When a neutral Lu self-interstitial in LuPdSn (P31m, No. 157) (27-atom host supercell) is calculated with r²SCAN, the density of states within about 0.4 eV of the Fermi level is 0.371 states/eV per atom.
When the neutral Co vacancy (next to 6 Co and 6 Ni) in Co7Ni2 (P-31m, No. 162) (27-atom host supercell) is calculated with r²SCAN, the density of states within about 0.4 eV of the Fermi level is 0.988 states/eV per atom, the spin polarisation near the Fermi level is -69.48 %, the net spin moment of the cell is 41.2 μB and the largest spin moment on one atom is 2.003 μB.
When a (010)-oriented surface of CdHg4ZnS6 (Cm, No. 8) (6.1 Å slab) is calculated with HISS, the computed band gap is 2.5 eV.
We ran PET-OMat-S (machine-learned potential) on a Sb dopant on a S site (site 1 of 3) in AgCu2PS4 (Pmn2_1, No. 31) (1 out of 16) and found that its substitution energy is 1.7 eV.
We ran rev-vdW-DF2 on Sn6Te4S5 (P1, No. 1) and found that its density of states within about 0.4 eV of the Fermi level is 0.435 states/eV per atom and its energy of mixing from Sn2Te3 and Sn2S3 in the R-3m structure is 25.76 meV/atom.
We ran HSE06 on a (110) film of Sr2MgAu (approximately 8 Å thick, indexed in the ordered unit cell, with Cu on the outermost Au sites) and found that its computed band gap is 0.0 eV.
When a (110)-oriented surface of ZrSnTe4 (Imma, No. 74) (8.4 Å slab) is calculated with r²SCAN, the mean distance to the nearest neighbour is 2.808 Å, the distance between the film's outermost nuclei is 6.909 Å and the shortest distance between two atoms is 2.754 Å.
When a neutral F interstitial in Hf4TaSe10 (P-3m1) (45-atom cell, from the pure elements) is calculated with SevenNet-l3i5 (machine-learned potential) (remark: doubtful: it includes the strain energy of another functional's geometry), the formation energy is -1.9 eV.
We ran HSE12 on a (10-10)-oriented surface of ScZr8 (P6/mmm, No. 191) (7.4 Å slab) and found that its work function is 4.3 eV.
We ran PBEsol on Fr4HgAs2 (C2/m) (remark: doubtful: it relaxed to a cell whose proportions differ from the given one's by over 8%) and found that its volume is 47 Å³/atom.
When a Bi dopant on a Si site in Cr3Si-type Nb3Si (25% Bi doping) is calculated with PBEsol, the density of states within about 0.4 eV of the Fermi level is 1.001 states/eV per atom.
When a neutral Ge-on-Si antisite in Al2GeSiO7 (Cc, No. 9) (44-atom supercell, elemental reference states) is calculated with r2SCAN+rVV10 (remark: doubtful: the cell isn't fully relaxed), the formation energy is 3.7 eV.
When YHfIr2 (Immm, No. 71) is calculated with r²SCAN, the lattice constant a is 4.615 Å, the lattice constant b is 4.617 Å, the lattice constant c is 6.966 Å, the density is 14.59 g/cm³, the mean distance to the nearest neighbour is 2.891 Å and the mean distance from Y to its 14 nearest neighbours is 3.082 Å.
When a (101)-oriented surface of Ta4FeRh (P4/mcc, No. 124) (7.8 Å slab) is calculated with r²SCAN, the mean distance to the nearest neighbour is 2.481 Å, the distance between the film's outermost nuclei is 6.336 Å and the shortest distance between two atoms is 2.308 Å.
When a (001)-oriented surface of Ti3Nb2 (I4/mmm, No. 139) (7.3 Å slab) is calculated with PBEsol, the density of states within about 0.2 eV of the Fermi level is 2.046 states/eV per atom.
When the neutral Pt vacancy (next to 8 Al and 2 Cu) in RuPt2CuAl8 (P422, No. 89) (24-atom host supercell) is calculated with r²SCAN, the mean outward shift of the defect site's first shell of neighbours is -0.059 Å and the largest shift of a host atom is 0.105 Å.